Calculated properties

Within PBEsol ΔSCF on r²SCAN+rVV10 geometries, a surface Ni atom (bonded to 5 Si, and to W of the adsorbate; 0.1 Å below the adsorbate-free surface's top heavy atom) beside reacted WCl6 (split into Cl4W (on Ni and Si) and 2 × Cl (on Si)) on bare Pnma-NiSi(010) (shortest cell edge along b) (coverage = 0.89/nm2) (remark: its lab check passed, but had no case like this; the thin slab distorts; the surface is metastable, as it has a lower form; other products may be lower) is found to have a ΔE$_{B}$(Ni 2p3/2) relative to the substrate line of -0.47 eV.

Sn on Hf's site next to a vacancy of O in monoclinic HfO2 (P21/c) (on the O site with 3 Hf neighbours at a mean 2.08 Å, net spin 1 μB at charge -1 and 0 μB at charge -2) was studied in DD-r²SCAN (remark: such values missed their lab check), where its lattice relaxation energy in charge state -1, starting from the relaxed structure of charge state -2 equals 0.79 eV, its Huang–Rhys factor S for relaxation in charge state -1 from the geometry of charge state -2 equals 20, its ħω_eff, charge state q = -1, along the -1/-2 configuration coordinate equals 31 meV, its lattice relaxation energy in charge state -2, starting from the relaxed structure of charge state -1 equals 0.75 eV, its Huang–Rhys factor S for relaxation in charge state -2 from the geometry of charge state -1 equals 19 and its ħω_eff, charge state q = -2, along the -1/-2 configuration coordinate equals 29 meV.

Within r²SCAN+SOC, hexagonal CaCd$_{2}$ (P6$_{3}$/mmc) (relaxed using the r2SCAN functional) is found to have a Sharvin conductance per unit area through the (0001) plane of 0.351 ×10¹⁵ S/m², a Sharvin conductance per unit area through the (10$\bar{1}$0) plane of 0.378 ×10¹⁵ S/m², a Sharvin conductance per unit area through the (11$\bar{2}$0) plane of 0.396 ×10¹⁵ S/m² and a Sharvin conductance per unit area through the (10$\bar{1}$1) plane of 0.400 ×10¹⁵ S/m².

An O atom (bonded to 4 In; 2.82 Å from the defect) at interstitial H (charge -1; as a hydroxyl; nearest metals In at 2.6 Å, Zn at 2.6 Å, In at 2.7 Å, Zn at 2.7 Å and In at 2.8 Å) in a-InGaZnO (In:Ga:Zn = 5:1:6) was studied in r²SCAN (remark: not checked against measurements; a learned potential made the glass; the structure isn't a minimum in HSE06; it may ionize in a larger cell; metals trap two of the electrons, and in HSE06 such forms are almost never as stable as charge +1; without the cell's charged background, about 0.2 eV higher per unit of positive charge; with the core hole its sign may differ), where its initial-state ΔBE(O 1s) vs. the O mean in the defect-free film equals -0.02 eV and its initial-state O 1s core-level binding energy shift relative to the same atom in the defect-free structure equals -0.01 eV.

Within ωB97M-V//r²SCAN+rVV10, the reaction Si-H* + AsH3 → Si-AsH2* + H2 on (110)-oriented silicon terminated with one hydrogen per topmost surface atom (slab cell with a surface area of 1.25 nm²) (remark: r2SCAN+rVV10 missed its lab check on barriers) is found to have an activation energy from the adsorbed state of 2.46 eV and an energy of the transition state with respect to the separated reactants of 2.27 eV.

An In atom (bonded to 5 O; 3.96 Å from the defect) at an O vacancy holding one H (charge +1; as H on metal; the missing O was bonded to 1 In, 1 Ga and 1 Zn; nearest metals Zn at 1.8 Å, Ga at 2.2 Å, In at 2.2 Å, Ga at 3.2 Å and Zn at 3.7 Å) in amorphous InGaZnO$_{4}$ with a low mass density of 4.75 g cm⁻³ was studied in r²SCAN (remark: not checked against measurements; a learned potential made the glass; without the cell's charged background, about 0.2 eV higher per unit of positive charge; with the core hole its sign may differ), where its initial-state ΔBE(In 1s) vs. the In mean in the defect-free film equals 0.13 eV and its initial-state In 1s core-level binding energy shift relative to the same atom in the defect-free structure equals -0.06 eV.

the elementary step BH$_{2}$Cl* + * → BH$_{2}$* + Cl* on W(110) was studied in optB88-vdW//rev-vdW-DF2 (remark: not checked against measurements), where its reaction energy for separately adsorbed reactants and products equals -0.79 eV.

Within HSE06 on r²SCAN geometries, the inversion domain boundary of the type IDB* on (10-10) in ZnO (P63mc) (under 3% tensile strain along the plane's normal, counting the work against that constant stress, repeated every 32 Å) (remark: not checked against measurements; a shift away from the gap comes only from the repetition) is found to have a calculated band gap reduction of 0.006 eV, a valence-band offset relative to the perfect crystal (positive when the edge is higher) of 0.016 eV and a ΔE$_{c}$ relative to the perfect crystal (positive = higher in energy) of 0.010 eV.

Within r²SCAN+rVV10, Nb(NtBu)(NEt2)3 adsorbed on hydroxylated α-Al2O3(0001), with 15.3 bridging OH per nm² (not dissociated, surface concentration 0.73E14 cm-2) is found to have a closest-contact distance between adsorbate H and surface H atoms not bonded to each other of 1.93 Å, a largest Nb-N bond length change upon adsorption of 0.034 Å and a largest C-N bond length change upon adsorption of 0.013 Å.

RuCp2 adsorbed on Ru(0001) precovered with 10.1 H per nm² (lateral cell area: 1.59 nm²) was studied in rev-vdW-DF2 (remark: the search may have missed a lower arrangement of the layer), where its d(C_ads–Ru_surf), shortest equals 2.47 Å, its longest ruthenium-carbon bond length in the adsorbate equals 2.21 Å and its maximum C-C bond length within the adsorbate equals 1.46 Å.

Ce-doped polar orthorhombic ZrO$_{2}$ (Pca2₁) with Ce on 6.25% of cation sites (in-plane cell vectors of the polar phase's (111) plane scaled by +2% biaxial strain, own orientation of lowest energy, one special quasi-random Zr$_{30}$Ce$_{2}$O$_{64}$ cell) was studied in HSE06 on r²SCAN+rVV10 geometries (remark: not checked against measurements), where its relative energy with respect to the ferroelectric Pca2_1 film equals 0.0 meV per formula unit.

Within r²SCAN+rVV10//rev-vdW-DF2, the reaction Ti(N(CH3)2)* → Ti* + N(CH3)2* on Al-terminated γ-TiAl(110) (remark: this method puts whole depositions too far uphill; the energy of spin polarization is rev-vdW-DF2's; the slab's lower magnetic state isn't used) is found to have a reaction energy for separately adsorbed reactants and products of 0.71 eV.

Within rev-vdW-DF2 on r²SCAN+rVV10 geometries, the reaction Si-C + NH3 → Si-NH2 + H-C of one molecule with one Si-C bond in Si$_{42}$C$_{10}$O$_{64}$ model of amorphous silicon oxycarbide containing 9 at.% carbon and no hydrogen (at a representative 1.89 Å Si–C bond, with the attacked Si coordinated by 3 O and 1 C, and the leaving C by 4 Si at 107°, 114° and 117° to that bond) (remark: the same calculation in r2SCAN+rVV10 missed its lab check on reaction energies; the glass is a bond-switching model) is found to have a reaction energy ΔE referenced to the isolated molecule and the bare glass, negative if favorable of 1.77 eV.

boron-doped wurtzite GaN (4.17% of cation sites) ((0001) film, -2% biaxial strain, one Ga$_{46}$B$_{2}$N$_{48}$ SQS) was studied in r²SCAN (remark: not checked against measurements), where its basal-plane static dielectric constant at fixed strain equals 9.18 and its static dielectric constant along c at fixed strain equals 10.55.

the loss of one H atom from adsorbed CH$_{3}$CHO to the Co/Si-terminated CoSi$_{2}$(110) surface, leaving CH$_{3}$CO* and H* was studied in rev-vdW-DF2 (remark: not checked against measurements), where its reaction energy for separately adsorbed reactants and products equals 0.38 eV.

MoCl5 adsorbed on a full inhibitor layer of aniline (bound by aniline + OH* → C6H6N* + H2O; 2.3 per nm²), less one molecule per cell, on hydroxylated m-ZrO$_{2}$($\bar{1}$11) surface (4.5 bridging OH/nm²) (slab cell with a surface area of 1.33 nm²) was studied in transition-state theory on HSE06-D3(BJ)//r²SCAN+rVV10 (remark: not checked against measurements; with estimated vibrations), where its Arrhenius activation energy of molecular desorption at 400 °C equals 3.13 eV, its log10 of the rate coefficient for molecular desorption in s⁻¹ at 250 °C equals -12.5, its log10 of the rate coefficient for molecular desorption in s⁻¹ at 400 °C equals -5.7 and its log10 of the rate coefficient for molecular desorption in s⁻¹ at 550 °C equals -1.4.